Calculated properties

When an In atom (neighbours O at 2.11, 2.14, 2.16, 2.20 and 2.27 Å; nearest metal In at 3.22 Å; 4.95 Å from the defect) at an O vacancy (charge +1; the missing O was bonded to 1 In, 1 Ga and 2 Zn; nearest metals Ga at 1.9 Å, Zn at 2.2 Å, Zn at 2.3 Å, In at 2.4 Å and Zn at 3.3 Å) in amorphous InGaZnO<sub>4</sub> is calculated with LAK on r2SCAN geometries (remark: a learned potential made the glass; it may ionize in a larger cell; this form is never the stable one in HSE06), the net s spin on the atom (in its PAW sphere) is 0.006 electrons, the net p spin on the atom (in its PAW sphere) is 0.002 electrons and the net d spin on the atom (in its PAW sphere) is 0.000 electrons.